Simulation summary

amorphous InGaZnO4 (cooled at 270 K/ps), O atom (bonded to 1 In and 3 Zn at 2.01 to 2.06 Å), defect-free, quenched sample 5 by r²SCAN with semicore states (remark: such values missed their lab check; a learned potential made the glass; the sign means little, as η is near 1) → ¹⁷O QCC (C_Q) 1.78 MHz